hybrid DFT (HSE06) predicts that N substituting for S (site 2 of 4) in SrB2S4 (Cc) (1 in 24) has an energy of substitution of 1.79 eV.
MACE-MPA-0+D3(BJ) (machine-learned potential) predicts that copper-site palladium in Cu<sub>2</sub>B<sub>2</sub>S<sub>3</sub>Se (C2) (1 in 8) has an energy of substitution of 0.49 eV.
DFT (r2SCAN) predicts that tantalum-site hafnium in TaMnIr<sub>2</sub> (P4/mmm) (1 in 8) (remark: doubtful: it includes the strain energy of another functional's geometry) has an energy of substitution of -0.78 eV.
hybrid DFT (HSE06) predicts that Cd substituting for Hg (site 2 of 3) in Hg3Zn2Se5 (Cm) (1 in 9) (remark: doubtful: it includes the strain energy of another functional's geometry) has an energy of substitution of -0.90 eV.
PET-OMat-S (machine-learned potential) gives tin-site indium (next to 2 Ge and 2 Sn) in ordered Sn<sub>0.4</sub>Ge<sub>0.6</sub> (C2) (1 in 12) an energy of substitution of 0.24 eV.
BEEF-vdW predicts that silicon-site indium (site 4 of 5) in ordered Sn<sub>0.1</sub>Si<sub>0.9</sub> (Cm) (1 in 45) (remark: doubtful: it includes the strain energy of another functional's geometry) has an energy of substitution of 1.16 eV.
DFT (r2SCAN) gives germanium-site bismuth in GeCr<sub>2</sub>VSe<sub>6</sub> (R3) (1 in 4) an energy of substitution of -0.02 eV.
rev-vdW-DF2 gives yttrium-site hafnium (12-fold site) in Y<sub>4</sub>O (Pm-3m) (1 in 32) (remark: doubtful: it includes the strain energy of another functional's geometry) an energy of substitution of 0.11 eV.
rVV10 gives Lu substituting for Cr in C11b Cr2Al (I4/mmm) (1 in 18) an energy of substitution of 2.44 eV.
hybrid DFT (HSE06) predicts that magnesium-site lead in Ba<sub>2</sub>SrMg (P4/mmm) (1 in 8) (remark: doubtful: it includes the strain energy of another functional's geometry) has an energy of substitution of -1.45 eV.
r²SCAN+D3(BJ) gives As substituting for P in AuPSe4 (P-1) (1 in 6) an energy of substitution of 0.59 eV.
hybrid DFT (HSE06) gives sulfur-site phosphorus in Cd<sub>3</sub>STe<sub>2</sub> (Imm2) (1 in 5) an energy of substitution of 2.43 eV.
r²SCAN+SOC gives Cd substituting for Ag in Ag2HgSnSe2Te2 (C2) (1 in 8) (remark: doubtful: it includes the strain energy of another functional's geometry) an energy of substitution of -0.47 eV.
r²SCAN+SOC predicts that I at the Te position in cubic Ir2AuTe4 (Fd-3m, #227) (on 1 of 32 sublattice sites) (remark: doubtful: it includes the strain energy of another functional's geometry) has an energy of substitution of 0.64 eV.
r²SCAN+rVV10 predicts that hydrogen-site oxygen in a sheet of LuHCl (1 in 8) (remark: doubtful) has an energy of substitution of -5.14 eV.
r²SCAN+SOC predicts that gallium-site mercury (next to 1 Ga and 3 Ir) in Sc<sub>3</sub>IrGa<sub>3</sub> (C2/m) (1 in 18) (remark: doubtful: it includes the strain energy of another functional's geometry) has an energy of substitution of 1.13 eV.
PET-OMat-S (machine-learned potential) gives Bi substituting for Ti in Ti2GeO6 (P42/mnm) (1 in 8) an energy of substitution of 7.10 eV.
rVV10 gives molybdenum-site antimony (site 2 of 2) in TiMo<sub>2</sub>TaSe<sub>8</sub> (Pmm2) (1 in 8) an energy of substitution of 2.47 eV.
DFT (PBEsol) gives Sn substituting for Si (next to 1 Mo, 5 Si, 2 V and 2 W) in V2WMoSi8 (P2/m) (1 in 16) an energy of substitution of 2.01 eV.
DFT (LDA) predicts that tin-site arsenic in Y<sub>2</sub>ZnSn (P-1) (1 in 8) (remark: doubtful: it includes the strain energy of another functional's geometry) has an energy of substitution of -1.18 eV.
MS1 predicts that selenium-site bromine (site 1 of 4) in TiZr<sub>2</sub>TaSe<sub>8</sub> (C2/m) (1 in 16) (remark: doubtful: it includes the strain energy of another functional's geometry) has an energy of substitution of -0.24 eV.
PET-MAD-S 1.6 (machine-learned potential) predicts that silver-site palladium (14-fold site) in LaAg<sub>8</sub>Cu<sub>4</sub> (C2/m) (1 in 16) has an energy of substitution of -0.63 eV.
DFT (r2SCAN) predicts that sulfur-site phosphorus (site 4 of 8) in WMo<sub>4</sub>S<sub>8</sub>Se<sub>2</sub> (Cm) (1 in 24) (remark: doubtful: it includes the strain energy of another functional's geometry) has an energy of substitution of 1.77 eV.
vdW-DF-C09 predicts that nitrogen-site carbon in Ga<sub>5</sub>NPAs<sub>3</sub> (Imm2) (1 in 5) (remark: doubtful: it includes the strain energy of another functional's geometry) has an energy of substitution of 2.49 eV.
MACE-MPA-0 (machine-learned potential) gives Re substituting for Ge (site 2 of 2) in Ge3N4 (P31c) (1 in 12) an energy of substitution of 2.76 eV.
PET-OMat-S (machine-learned potential) gives iron-site vanadium in L12 Fe<sub>3</sub>Ga (1 in 24) an energy of substitution of 0.13 eV.
hybrid DFT (HSE06) predicts that cobalt-site iridium in fluorite-type CoSi<sub>2</sub> (Fm-3m) (1 in 8) has an energy of substitution of -0.64 eV.
DFT (PBEsol) predicts that Sb substituting for Cu in CuCNS (P63mc) (1 in 8) has an energy of substitution of 2.80 eV.
AM05 gives rubidium-site potassium in Rb<sub>2</sub>Pt<sub>3</sub>Se<sub>4</sub> (Fmmm) (1 in 8) (remark: doubtful: it includes the strain energy of another functional's geometry) an energy of substitution of 0.17 eV.
DFT (PBEsol) predicts that chromium-site indium in Fr<sub>2</sub>CrSe<sub>2</sub> (Ibam) (1 in 6) has an energy of substitution of -0.67 eV.
TM gives Ge substituting for P (site 4 of 6) in AlB2P3 (P3m1) (1 in 18) (remark: doubtful: it includes the strain energy of another functional's geometry) an energy of substitution of 1.65 eV.
PET-OMAD-S (machine-learned potential) predicts that tantalum-site zirconium (site 1 of 3) in Hf<sub>3</sub>Ta<sub>4</sub>NbC<sub>8</sub> (P2/m) (1 in 8) has an energy of substitution of -0.49 eV.